Simulation summary

We ran PW91 on a freestanding sheet of ordered PbSnSe0.5S1.5 (remark: doubtful: it includes the strain energy of another functional's geometry) and found that its mixing energy relative to isostructural PbSnS2 and PbSnSe2 sheets is 15.69 meV per atom.